Computed values

TlGeIO6 (P312) by r2SCAN shifted to the HSE06 gap → onset of direct absorption at 1 per μm 3.26 eV, calculated onset above band gap 0.26 eV, onset of direct absorption at 10 per μm 4.11 eV, direct absorption at 589 nm 0.00 per μm, efficiency of an ideal solar cell 0.5 μm thick by direct absorption 2.2 %
BiNbO4 (bismuth niobate) (I4_1/a) by r2SCAN shifted to the HSE06 gap → onset of direct absorption at 1 per μm 4.25 eV, calculated onset above band gap 0.22 eV, onset of direct absorption at 10 per μm 4.28 eV, direct absorption at 589 nm 0.00 per μm, efficiency of an ideal solar cell 0.5 μm thick by direct absorption 0.0 %
Tl3PbZn2F9 (P-3m1) by r2SCAN shifted to the HSE06 gap → onset of direct absorption at 1 per μm 4.99 eV, calculated onset above band gap 0.06 eV, onset of direct absorption at 10 per μm 5.56 eV, direct absorption at 589 nm 0.00 per μm, efficiency of an ideal solar cell 0.5 μm thick by direct absorption 0.0 %
LiLuCu2F8 (I422) by r2SCAN shifted to the HSE06 gap → onset of direct absorption at 1 per μm 5.61 eV, calculated onset above band gap 0.08 eV, onset of direct absorption at 10 per μm 5.97 eV, direct absorption at 589 nm 0.00 per μm, efficiency of an ideal solar cell 0.5 μm thick by direct absorption 0.0 %
Na2Mg5(PO4)4 (P-1) by r2SCAN shifted to the HSE06 gap → onset of direct absorption at 1 per μm 8.05 eV, calculated onset above band gap 1.03 eV, onset of direct absorption at 10 per μm 8.82 eV, direct absorption at 589 nm 0.00 per μm, efficiency of an ideal solar cell 0.5 μm thick by direct absorption 0.0 %
CePuH2Cl4 (P-6m2) by r2SCAN+rVV10 shifted to the HSE06 gap → onset of direct absorption at 1 per μm 3.77 eV, calculated onset above band gap 0.41 eV, onset of direct absorption at 10 per μm 4.03 eV, direct absorption at 589 nm 0.00 per μm, efficiency of an ideal solar cell 0.5 μm thick by direct absorption 0.4 %
Cu9O2(PO4)4(OH)2 (P-1) by r2SCAN shifted to the HSE06 gap → onset of direct absorption at 1 per μm 3.68 eV, calculated onset above band gap 0.03 eV, onset of direct absorption at 10 per μm 3.94 eV, direct absorption at 589 nm 0.00 per μm, efficiency of an ideal solar cell 0.5 μm thick by direct absorption 0.6 %
K2ZnHfO4 (I-4) by r2SCAN shifted to the HSE06 gap → onset of direct absorption at 1 per μm 5.51 eV, calculated onset above band gap 0.82 eV, onset of direct absorption at 10 per μm 6.36 eV, direct absorption at 589 nm 0.00 per μm, efficiency of an ideal solar cell 0.5 μm thick by direct absorption 0.0 %
C10H10AgN3O5 (P-1) by r2SCAN+rVV10 shifted to the HSE06 gap → onset of direct absorption at 1 per μm 4.03 eV, calculated onset above band gap 0.10 eV, onset of direct absorption at 10 per μm 4.79 eV, direct absorption at 589 nm 0.00 per μm, efficiency of an ideal solar cell 0.5 μm thick by direct absorption 0.0 %
BaZn2(AsO4)2 (R-3) by r2SCAN shifted to the HSE06 gap → onset of direct absorption at 1 per μm 5.63 eV, calculated onset above band gap 0.85 eV, onset of direct absorption at 10 per μm 5.99 eV, direct absorption at 589 nm 0.00 per μm, efficiency of an ideal solar cell 0.5 μm thick by direct absorption 0.0 %
Li5GaS4 (P2_1/m) by r2SCAN shifted to the HSE06 gap → onset of direct absorption at 1 per μm 4.21 eV, calculated onset above band gap 0.26 eV, onset of direct absorption at 10 per μm 4.95 eV, direct absorption at 589 nm 0.00 per μm, efficiency of an ideal solar cell 0.5 μm thick by direct absorption 0.0 %
BiGaV2O8 (P-3m1) by r2SCAN shifted to the HSE06 gap + spin-orbit coupling → onset of direct absorption at 1 per μm 3.58 eV, calculated onset above band gap 0.16 eV, onset of direct absorption at 10 per μm 3.90 eV, direct absorption at 589 nm 0.00 per μm, efficiency of an ideal solar cell 0.5 μm thick by direct absorption 0.9 %
TlHCl2 (I4/mcm) by r2SCAN+rVV10 shifted to the HSE06 gap → onset of direct absorption at 1 per μm 4.07 eV, calculated onset above band gap 0.59 eV, onset of direct absorption at 10 per μm 5.01 eV, direct absorption at 589 nm 0.00 per μm, efficiency of an ideal solar cell 0.5 μm thick by direct absorption 0.0 %
Li3Tl2I5 (C2/m) by r2SCAN+rVV10 shifted to the HSE06 gap → onset of direct absorption at 1 per μm 3.93 eV, calculated onset above band gap 0.28 eV, onset of direct absorption at 10 per μm 4.37 eV, direct absorption at 589 nm 0.00 per μm, efficiency of an ideal solar cell 0.5 μm thick by direct absorption 0.2 %
Sr2PtHfO6 (C2/m) by r2SCAN shifted to the HSE06 gap → onset of direct absorption at 1 per μm 3.85 eV, calculated onset above band gap 0.37 eV, onset of direct absorption at 10 per μm 4.50 eV, direct absorption at 589 nm 0.00 per μm, efficiency of an ideal solar cell 0.5 μm thick by direct absorption 0.3 %
NaY(CN2)2 (Pbcn) by r2SCAN shifted to the HSE06 gap → onset of direct absorption at 1 per μm 5.15 eV, calculated onset above band gap 0.12 eV, onset of direct absorption at 10 per μm 5.32 eV, direct absorption at 589 nm 0.00 per μm, efficiency of an ideal solar cell 0.5 μm thick by direct absorption 0.0 %
CeSCl (Pbca) by r2SCAN+rVV10 shifted to the HSE06 gap → onset of direct absorption at 1 per μm 3.10 eV, calculated onset above band gap 0.00 eV, onset of direct absorption at 10 per μm 5.08 eV, direct absorption at 589 nm 0.00 per μm, efficiency of an ideal solar cell 0.5 μm thick by direct absorption 3.2 %
FeC6N6H4 (P21/c) by r2SCAN+rVV10 shifted to the HSE06 gap → onset of direct absorption at 1 per μm 6.25 eV, calculated onset above band gap 0.09 eV, onset of direct absorption at 10 per μm 6.35 eV, direct absorption at 589 nm 0.00 per μm, efficiency of an ideal solar cell 0.5 μm thick by direct absorption 0.0 %
C15H17N3O4 (P-1) by r2SCAN+rVV10 shifted to the HSE06 gap → onset of direct absorption at 1 per μm 3.61 eV, calculated onset above band gap 0.09 eV, onset of direct absorption at 10 per μm 3.87 eV, direct absorption at 589 nm 0.00 per μm, efficiency of an ideal solar cell 0.5 μm thick by direct absorption 0.8 %
Tl2SnTeO6 (P-31c) by r2SCAN+rVV10 shifted to the HSE06 gap → onset of direct absorption at 1 per μm 3.42 eV, calculated onset above band gap 0.44 eV, onset of direct absorption at 10 per μm 3.57 eV, direct absorption at 589 nm 0.00 per μm, efficiency of an ideal solar cell 0.5 μm thick by direct absorption 1.5 %
YMn2PaO8 (C2) by r2SCAN+U shifted to the HSE06 gap → onset of direct absorption at 1 per μm 3.11 eV, calculated onset above band gap 0.24 eV, onset of direct absorption at 10 per μm 3.61 eV, direct absorption at 589 nm 0.00 per μm, efficiency of an ideal solar cell 0.5 μm thick by direct absorption 3.5 %
Cs2PbBrCl3 (I4mm) by r2SCAN+rVV10 shifted to the HSE06 gap → onset of direct absorption at 1 per μm 3.27 eV, calculated onset above band gap 0.00 eV, onset of direct absorption at 10 per μm 4.20 eV, direct absorption at 589 nm 0.00 per μm, efficiency of an ideal solar cell 0.5 μm thick by direct absorption 2.4 %
Ba(SCN)Cl (P2_1/m) by r2SCAN shifted to the HSE06 gap → onset of direct absorption at 1 per μm 5.51 eV, calculated onset above band gap 0.25 eV, onset of direct absorption at 10 per μm 5.64 eV, direct absorption at 589 nm 0.00 per μm, efficiency of an ideal solar cell 0.5 μm thick by direct absorption 0.0 %
Cs2Np2O7 (C2/m) by r2SCAN shifted to the HSE06 gap → onset of direct absorption at 1 per μm 3.49 eV, calculated onset above band gap 0.33 eV, onset of direct absorption at 10 per μm 4.14 eV, direct absorption at 589 nm 0.00 per μm, efficiency of an ideal solar cell 0.5 μm thick by direct absorption 1.1 %
NaTa3O8 (Ibam) by r2SCAN shifted to the HSE06 gap → onset of direct absorption at 1 per μm 4.49 eV, calculated onset above band gap 0.22 eV, onset of direct absorption at 10 per μm 5.24 eV, direct absorption at 589 nm 0.00 per μm, efficiency of an ideal solar cell 0.5 μm thick by direct absorption 0.0 %
Sm(SeO3)Cl (Pnma) by r2SCAN shifted to the HSE06 gap (remark: 4f levels left out) → onset of direct absorption at 1 per μm 6.11 eV, calculated onset above band gap 0.07 eV, onset of direct absorption at 10 per μm 6.11 eV, direct absorption at 589 nm 0.00 per μm, efficiency of an ideal solar cell 0.5 μm thick by direct absorption 0.0 %
Cs3Rb5H8 (R-3m) by r2SCAN+rVV10 shifted to the HSE06 gap → onset of direct absorption at 1 per μm 3.39 eV, calculated onset above band gap 0.20 eV, onset of direct absorption at 10 per μm 3.98 eV, direct absorption at 589 nm 0.00 per μm, efficiency of an ideal solar cell 0.5 μm thick by direct absorption 1.6 %
Rb2CaCdBr6 (P21/c) by r2SCAN+rVV10 shifted to the HSE06 gap → onset of direct absorption at 1 per μm 4.70 eV, calculated onset above band gap 0.13 eV, onset of direct absorption at 10 per μm 5.04 eV, direct absorption at 589 nm 0.00 per μm, efficiency of an ideal solar cell 0.5 μm thick by direct absorption 0.0 %
TlCuAsO4 (C2/c) by r2SCAN shifted to the HSE06 gap → onset of direct absorption at 1 per μm 3.46 eV, calculated onset above band gap 0.08 eV, onset of direct absorption at 10 per μm 3.58 eV, direct absorption at 589 nm 0.00 per μm, efficiency of an ideal solar cell 0.5 μm thick by direct absorption 1.4 %
RbK2GeSe3 (C2/m) by r2SCAN+rVV10 shifted to the HSE06 gap → onset of direct absorption at 1 per μm 2.92 eV, calculated onset above band gap 0.05 eV, onset of direct absorption at 10 per μm 3.25 eV, direct absorption at 589 nm 0.00 per μm, efficiency of an ideal solar cell 0.5 μm thick by direct absorption 5.4 %
C13H9ClFNO (Cc) by r2SCAN+rVV10 shifted to the HSE06 gap → onset of direct absorption at 1 per μm 4.70 eV, calculated onset above band gap 0.09 eV, onset of direct absorption at 10 per μm 4.72 eV, direct absorption at 589 nm 0.00 per μm, efficiency of an ideal solar cell 0.5 μm thick by direct absorption 0.0 %
KNa2GaI4 (P2/m) by r2SCAN+rVV10 shifted to the HSE06 gap → onset of direct absorption at 1 per μm 3.76 eV, calculated onset above band gap 0.12 eV, onset of direct absorption at 10 per μm 4.11 eV, direct absorption at 589 nm 0.00 per μm, efficiency of an ideal solar cell 0.5 μm thick by direct absorption 0.4 %